First-principles data

According to DFT (r2SCAN), an O atom (bonded to 1 In, 1 Ga and 1 Zn; 2.73 Å from the defect) at an O vacancy holding two H (charge +2; as one H on metal and a hydroxyl; the missing O was bonded to 3 In and 1 Zn; nearest metals In at 1.8 Å, Zn at 2.0 Å, In at 2.4 Å, In at 2.6 Å and Ga at 3.5 Å) in non-crystalline InGaZnO₄ (remark: such values missed their lab check; a learned potential made the glass; includes a lasting rearrangement of the glass) has an oxygen-17 quadrupolar coupling C_Q of 4.40 MHz and an asymmetry ηQ of the quadrupole coupling tensor of 0.68.